Calculated properties

Task: estimate the r²SCAN ΔSCF on r²SCAN+rVV10 geometries result for a Cl atom (bonded to Si of the surface) of reacted TaCl5 (split into Cl4Ta (on Si) and Cl (on Si)) on bare Si(100) slab with p(2×2) dimer buckling (coverage 0.85 per nm²) (remark: not checked against measurements; other products may be lower).
Answer: Cl 2p3/2 chemical shift referenced to gas-phase TaCl5, mean of 5 Cl bonded to Ta -1.98 eV, Cl 2p3/2 initial-state CLS relative to the Cl bonded to Ta in the free TaCl5 molecule, mean of 5 such atoms -0.40 eV and CLS_FS of Cl 2p3/2 with respect to Cl bonded to Ta in gaseous TaCl5, a mean over 5 such atoms -1.58 eV

Task: estimate the r²SCAN ΔSCF on r²SCAN+rVV10 geometries result for a Cl atom (in ClFH; bonded to H and F) of reacted ClF3 (split into ClF (on H) and 2 × F (on Ge)) on H-covered Ge(100)-p(2×1) with all dimers doubly occupied (one H per dimer Ge) (coverage 0.78 per nm²) (remark: not checked against measurements; other products may be lower; less sure, as electrons probably drifted into a level that the hole pulls down).
Answer: XPS chemical shift of Cl 2p3/2 vs. Cl bonded to 3 F in ClF3(g) -9.00 eV and Cl 2p3/2 final-state shift (screening part only) vs. Cl bonded to 3 F in ClF3(g) -3.48 eV

Q: What does RPBE ΔSCF on r²SCAN+rVV10 geometries give for a Cl atom (bonded to 3 Ta of the surface) of the adsorbed product of the step BCl3 → BCl2* + Cl* on bare Ta(110) slab (coverage 0.81 per nm²) (remark: not checked against measurements; the product may have lower forms)?
A: The Cl 2p3/2 BE shift (after adding the work function of the surface without adsorbates, reference: Cl attached to B in BCl3 vapor) is -2.39 eV.

Q: What does HSE06 ΔSCF on r²SCAN+rVV10 geometries give for a Cl atom (in C6H18BiClSbSi2; bonded to Bi; accepting an H bond from O) of the adsorbed product of the step O-BiCl2* + Sb(SiMe3)3 → O-BiCl(Sb(SiMe3)2)* + SiMe3Cl (earlier: BiCl3 binds at O-H and loses Cl as HCl) on (101) surface of α-cristobalite SiO2 with a single-silanol density of 4.9 nm⁻² (coverage 0.61 per nm²) (remark: not checked against measurements; the product may have lower forms; less sure, as electrons probably drifted into a level that the hole pulls down)?
A: The Cl 2p3/2 core-electron binding energy shift (ΔCEBE) relative to Cl bound to Bi in an isolated BiCl3 molecule is -1.40 eV.